DFT results

When C32H26N2O12 (space group P-1) is calculated with r2SCAN+rVV10, the valence-band hole effective mass at an angle of 8° to a is 22 mₑ.